Calculated properties

1. InSiTe3 [C2/m], I_Te, on the 4i (0.25, 0, 0.26) site: HSE06 (remark: further charges may be stable) (+1/0) defect level above the top of the valence band 1.07 eV, donor ionization energy (+1/0) 0.03 eV
2. C14H8Cu2N6O [C2/c], V_C, Wyckoff position 8f (0.05, 0.29, 0.44): r2SCAN+rVV10 with HSE06 band edges (remark: further charges may be stable) acceptor ionization energy (0/-1) 0.52 eV, (0/-1) defect level below the bottom of the conduction band 1.33 eV
3. anti-Ruddlesden-Popper Ca4Sb2O [I4/mmm], N on O's site: r2SCAN+rVV10 with HSE06 band edges acceptor ionization energy (0/-1) 0.01 eV, (0/-1) defect level below the bottom of the conduction band 1.53 eV
4. sodium orthogermanate [P-1], Yb_Na, on the 2i (0.26, 0.24, 0.01) site: r2SCAN with HSE06 band edges (remark: further charges may be stable) (+2/+1) defect level above the top of the valence band 2.07 eV, (+2/+1) defect level below the bottom of the conduction band 2.59 eV
5. TaLaBa2O6 [C2/m], Ba_La: HSE06 (+1/-1) defect level above the top of the valence band 0.97 eV, (+1/-1) defect level below the bottom of the conduction band 4.12 eV
6. delafossite RhAgO2, C_O: HSE06 (remark: further charges may be stable) acceptor ionization energy (0/-1) 1.26 eV, (0/-1) defect level below the bottom of the conduction band 0.85 eV, (-1/-2) defect level above the top of the valence band 1.81 eV, (-1/-2) defect level below the bottom of the conduction band 0.30 eV
7. hafnium pyroarsenate [P2_1/c], Cl_O, reduced coordinates (0.4, 0.22, 0.91), position 4e: HSE06 (+1/-1) defect level above the top of the valence band 3.37 eV, (+1/-1) defect level below the bottom of the conduction band 2.87 eV
8. In7GaO12 [C2/c], interstitial H: DD-RSH-CAM (+1/0) defect level above the top of the valence band 3.73 eV, donor ionization energy (+1/0) 0.02 eV
9. baddeleyite-type hafnium oxide, F_O-V_Hf associate: HSE06 (remark: the host may rearrange around F_O–v_Hf(+2); a lower state of F_O–v_Hf(+2) may be missing; the host may rearrange around F_O–v_Hf(+1)) (+2/+1) defect level above the top of the valence band 0.55 eV, (+2/+1) defect level below the bottom of the conduction band 5.14 eV
10. β-magnesium pyrophosphate, Li_Mg: HSE06 (remark: further charges may be stable) acceptor ionization energy (0/-1) 0.79 eV, (0/-1) defect level below the bottom of the conduction band 6.71 eV
11. ULi4O5 [I4/m], C_O, site multiplicity 2, Wyckoff letter b, coordinates 0, 0, 0.5: HSE06 (+4/+3) defect level above the top of the valence band 1.54 eV, (+4/+3) defect level below the bottom of the conduction band 2.49 eV, acceptor ionization energy (0/-1) 2.90 eV, (0/-1) defect level below the bottom of the conduction band 1.13 eV, (-1/-2) defect level above the top of the valence band 3.11 eV, (-1/-2) defect level below the bottom of the conduction band 0.92 eV
12. calcium selenogallate [Fddd], H_i: DD-RSH-CAM (+1/-1) defect level above the top of the valence band 2.24 eV, (+1/-1) defect level below the bottom of the conduction band 1.29 eV
13. Gd2S3-type Y2O3 [Pnma], Cl on O's site, site 4c at 0.03 0.25 0.39: HSE06 (+1/0) defect level above the top of the valence band 4.26 eV, donor ionization energy (+1/0) 0.02 eV
14. LaSrAsSe [R3m], V_Sr: HSE06 (remark: further charges may be stable) (+2/-2) defect level above the top of the valence band 0.67 eV, (+2/-2) defect level below the bottom of the conduction band 0.69 eV
15. O1-nickel dioxide, Gd_Ni: HSE06 (remark: 4f levels left out) (+2/+1) defect level above the top of the valence band 1.37 eV, (+2/+1) defect level below the bottom of the conduction band 1.11 eV, (+1/0) defect level above the top of the valence band 1.49 eV, donor ionization energy (+1/0) 0.99 eV, acceptor ionization energy (0/-1) 1.50 eV, (0/-1) defect level below the bottom of the conduction band 0.98 eV
16. corundum (alumina), V_Al: HSE06 (-2/-3) defect level above the top of the valence band 2.41 eV, (-2/-3) defect level below the bottom of the conduction band 5.69 eV